Simulation summary

[PBEsol] pseudomorphically strained Co thin film on an adsorbate-free Ta-terminated θ-TaN(0001) substrate (remark: the same calculation in r2SCAN+rVV10 missed its lab check on wetting): energy per atom to add monolayer 1 from the unstrained bulk metal (negative if it wets) = -0.01 eV, energy per atom to add monolayer 2 from the unstrained bulk metal = 0.65 eV, energy per atom to add monolayer 3 from the unstrained bulk metal = 0.52 eV, change in surface energy from the first monolayer, against the bulk metal = -0.02 J/m², binding energy per atom of the first monolayer against free atoms (positive if bound) = 5.83 eV
[r2SCAN] amorphous In-Ga-Zn-O (In:Ga:Zn = 4:1:1), O atom (bonded to 4 In; 2.92 Å from the defect) at interstitial H (charge +1; as a hydroxyl; nearest metals In at 2.7 Å, Ga at 2.7 Å, In at 2.7 Å, In at 2.8 Å and In at 2.9 Å) (remark: not checked against measurements; a learned potential made the glass; without the cell's charged background, about 0.2 eV higher per unit of positive charge; with the core hole its sign may differ): initial-state O 1s binding-energy shift (relative to its element's mean in the defect-free film) = 0.69 eV, initial-state O 1s binding-energy shift (relative to the same atom without the defect) = 0.26 eV
[RPBE on rescaled r2SCAN geometries] intermetallic Al3Ti in I4/mmm, substrate-free layer, 0.69 nm thick, parallel to the (112) plane, D022 structure, 3 atomic layers (remark: not checked against measurements): excess energy over the bulk crystal (0 K) = 0.413 eV/atom, excess energy per nominal surface area (0 K) = 1.41 J/m²
[RPBE on r2SCAN geometries] Si(111) surface capped with one H per outermost atom and then modified by adding HCl at an areal density of 5.2 nm⁻², recoil ejection of SiCl3 from the surface, SiCl3 group with 1 Si–Si back-bond and its Si at 1.72 Å below the outermost atom, launched as a whole along the outward normal, 1.15 nm² surface cell, T = 0 K (remark: the same calculation in r2SCAN missed its lab check on differences between elements' cohesive energies): frozen-atom removal energy (to take neutral SiCl3 far away with every atom frozen) = 2.62 eV
[transition-state theory with Eckart tunneling on PBE0-D3(BJ)//ωB97X-D3(BJ)] gas-phase silylation Ir(acac)(cod) + SiH4 → Ir(SiH3)(cod) + Hacac, Hacac: acetylacetone (enol), acac: acetylacetonate, cod: 1,5-cyclooctadiene (remark: not checked against measurements; in ωB97M-V at 300 °C it's limited by the products' separation, so only an upper bound): log10 of the rate constant in cm³ molecule⁻¹ s⁻¹ (100 °C, high-pressure limit) = -26.7, log10 of the rate constant in cm³ molecule⁻¹ s⁻¹ (200 °C, high-pressure limit) = -22.3, log10 of the rate constant in cm³ molecule⁻¹ s⁻¹ (300 °C, high-pressure limit) = -19.5, log10 of the rate constant in cm³ molecule⁻¹ s⁻¹ (400 °C, high-pressure limit) = -18.1
[r2SCAN ΔSCF on r2SCAN+rVV10 geometries] bare cubic TaN(100), distorted, C atom (bonded to 3 H and Si, and to Ta of the surface; one of 2 alike) of intact adsorbed SiMe3(NHSiMe3), coverage 0.65 per nm² (remark: not checked against measurements; the thin slab distorts; the surface is metastable, as it has a lower form; the slab is probably too thin, so it may be 0.4 eV off; at best metastable, as a reacted form is lower): initial-state part of the C 1s shift (relative to C bonded to 3 H and Si in gaseous SiMe3(NHSiMe3), after adding the adsorbate-free surface's work function) = 1.29 eV
[ωB97M-V//ωB97X-D3(BJ)] gaseous Zr(NMe2)2(OH)⁻, singlet, anion of: bis(dimethylamido)(hydroxo)zirconium: electronic energy of the triplet relative to the singlet = 0.52 eV
[PBEsol] α-Al2O3, Ni dopant on an Al site (Ni_Al), q = -1, 2 unpaired spins: distance from Ni to O (the 3 nearest O) = 1.97 Å, stretching force constant between Ni and O (the 3 nearest O) = 6.5 eV/Å², distance from Ni to O (the 4th to 6th nearest O) = 2.07 Å, stretching force constant between Ni and O (the 4th to 6th nearest O) = 3.2 eV/Å²